Computed values

- hexagonal LaHICl (space group P6_3mc): r²SCAN+rVV10 vibrational free energy (50 K) 59 meV/atom, vibrational free energy (100 K) 55 meV/atom, vibrational free energy (200 K) 36 meV/atom, vibrational free energy (298 K) 8 meV/atom, vibrational free energy (600 K) -115 meV/atom, vibrational free energy (1000 K) -333 meV/atom
- triclinic AgCrP2O8 (space group P-1): r²SCAN+U vibrational free energy (50 K) 88 meV/atom, vibrational free energy (100 K) 87 meV/atom, vibrational free energy (200 K) 79 meV/atom, vibrational free energy (298 K) 65 meV/atom, vibrational free energy (600 K) -9 meV/atom, vibrational free energy (1000 K) -160 meV/atom
- triclinic strontium vanadium fluoride SrVF6 (space group P-1): r²SCAN+U vibrational free energy (50 K) 51 meV/atom, vibrational free energy (100 K) 49 meV/atom, vibrational free energy (200 K) 34 meV/atom, vibrational free energy (298 K) 11 meV/atom, vibrational free energy (600 K) -98 meV/atom, vibrational free energy (1000 K) -299 meV/atom
- rhombohedral scandium aluminum oxide Sc3AlO6 (space group R-3): DFT-r2SCAN vibrational free energy (50 K) 76 meV/atom, vibrational free energy (100 K) 75 meV/atom, vibrational free energy (200 K) 70 meV/atom, vibrational free energy (298 K) 59 meV/atom, vibrational free energy (600 K) -10 meV/atom, vibrational free energy (1000 K) -157 meV/atom
- monoclinic arsenic(III) selenide (space group P2_1/c): r²SCAN+rVV10 vibrational free energy (50 K) 26 meV/atom, vibrational free energy (100 K) 20 meV/atom, vibrational free energy (200 K) -4 meV/atom, vibrational free energy (298 K) -40 meV/atom, vibrational free energy (600 K) -191 meV/atom, vibrational free energy (1000 K) -452 meV/atom
- NASICON-type lithium titanium phosphate: DFT-r2SCAN vibrational free energy (50 K) 91 meV/atom, vibrational free energy (100 K) 90 meV/atom, vibrational free energy (200 K) 83 meV/atom, vibrational free energy (298 K) 69 meV/atom, vibrational free energy (600 K) -3 meV/atom, vibrational free energy (1000 K) -151 meV/atom
- RbTbZnTe3 (space group Cmcm): r²SCAN+rVV10 vibrational free energy (50 K) 17 meV/atom, vibrational free energy (100 K) 8 meV/atom, vibrational free energy (200 K) -23 meV/atom, vibrational free energy (298 K) -66 meV/atom, vibrational free energy (600 K) -242 meV/atom, vibrational free energy (1000 K) -536 meV/atom
- monoclinic scandium sesquisulfide (space group C2/c): DFT-r2SCAN vibrational free energy (50 K) 42 meV/atom, vibrational free energy (100 K) 40 meV/atom, vibrational free energy (200 K) 27 meV/atom, vibrational free energy (298 K) 5 meV/atom, vibrational free energy (600 K) -106 meV/atom, vibrational free energy (1000 K) -311 meV/atom